Simulation summary

Ca2TaVO6 [P21/c] / r2SCAN+U / me* (DOS): 2.5 m₀ / conduction-band effective DOS at room temperature: 1e+20 per cm³ / splitting between the lowest CB and the next like-spin CB: 0.07 eV / effective mass (holes): 9.9 m₀ / density-of-states mass md* for holes: 13 m₀ / effective DOS Nv (T = 300 K): 1.1e+21 per cm³
C26H24N2O4 [P-1] / r2SCAN+rVV10 / me* (DOS): 3.8 m₀ / conduction-band effective DOS at room temperature: 1.9e+20 per cm³ / E_CB2 − E_CB1: 0.03 eV / effective mass (holes): 4.5 m₀ / density-of-states mass md* for holes: 4.7 m₀ / effective DOS Nv (T = 300 K): 2.5e+20 per cm³
triplite LiCu(SO4)F / r²SCAN / me* (DOS): 16 m₀ / conduction-band effective DOS at room temperature: 1.6e+21 per cm³ / splitting between the lowest CB and the next like-spin CB: 0.00 eV / effective mass (holes): 43 m₀ / density-of-states mass md* for holes: 16 m₀ / effective DOS Nv (T = 300 K): 1.6e+21 per cm³
Tl3PaF7 [Cm] / r²SCAN / me* (DOS): 1.6 m₀ / conduction-band effective DOS at room temperature: 5.1e+19 per cm³ / splitting between the lowest CB and the next like-spin CB: 0.45 eV / separation between Ec↑ and Ec↓: 0.02 eV / density-of-states mass md* for holes: 23 m₀ / effective DOS Nv (T = 300 K): 2.7e+21 per cm³
Na8P2S [C2/m] / r²SCAN / me* (DOS): 0.18 m₀ / conduction-band effective DOS at room temperature: 1.8e+18 per cm³ / E_CB2 − E_CB1: 1.77 eV / effective mass (holes): 1.0 m₀ / density-of-states mass md* for holes: 2.2 m₀ / effective DOS Nv (T = 300 K): 7.9e+19 per cm³
Li2InSbBr6 [R-3] / r2SCAN+rVV10 / me* (DOS): 1.6 m₀ / conduction-band effective DOS at room temperature: 5e+19 per cm³ / E_CB2 − E_CB1: 0.27 eV / effective mass (holes): 0.45 m₀ / density-of-states mass md* for holes: 0.43 m₀ / effective DOS Nv (T = 300 K): 7.1e+18 per cm³
SnGe2Se6 [C2/c] / r2SCAN+rVV10 / me* (DOS): 0.37 m₀ / conduction-band effective DOS at room temperature: 5.7e+18 per cm³ / E_CB2 − E_CB1: 0.23 eV / effective mass (holes): 1.2 m₀ / density-of-states mass md* for holes: 2.0 m₀ / effective DOS Nv (T = 300 K): 6.9e+19 per cm³
RbCoZrSe3 [P2_1/m] / r2SCAN+rVV10 / me* (DOS): 0.95 m₀ / conduction-band effective DOS at room temperature: 2.3e+19 per cm³ / splitting between the lowest CB and the next like-spin CB: 0.24 eV / effective mass (holes): 3.9 m₀ / density-of-states mass md* for holes: 9.1 m₀ / effective DOS Nv (T = 300 K): 6.9e+20 per cm³
Hg2PaBr4 [C2/m] / r2SCAN+rVV10 / me* (DOS): 10 m₀ / conduction-band effective DOS at room temperature: 8.5e+20 per cm³ / splitting between the lowest CB and the next like-spin CB: 0.10 eV / effective mass (holes): 1.5 m₀ / density-of-states mass md* for holes: 1.8 m₀ / effective DOS Nv (T = 300 K): 5.8e+19 per cm³
Np(HF2)F4 [C2/m] / r2SCAN+rVV10 / me* (DOS): 21 m₀ / conduction-band effective DOS at room temperature: 2.5e+21 per cm³ / splitting between the lowest CB and the next like-spin CB: 0.14 eV / separation between Ec↑ and Ec↓: 0.44 eV / density-of-states mass md* for holes: 21 m₀ / effective DOS Nv (T = 300 K): 2.5e+21 per cm³
C6H10FNO4 [P-1] / r2SCAN+rVV10 / me* (DOS): 6.2 m₀ / conduction-band effective DOS at room temperature: 3.9e+20 per cm³ / E_CB2 − E_CB1: 0.09 eV / effective mass (holes): 17 m₀ / density-of-states mass md* for holes: 15 m₀ / effective DOS Nv (T = 300 K): 1.5e+21 per cm³
BaRh2(P2O7)2 [P-1] / r²SCAN / me* (DOS): 5.2 m₀ / conduction-band effective DOS at room temperature: 3e+20 per cm³ / E_CB2 − E_CB1: 0.07 eV / effective mass (holes): 4.8 m₀ / density-of-states mass md* for holes: 7.7 m₀ / effective DOS Nv (T = 300 K): 5.4e+20 per cm³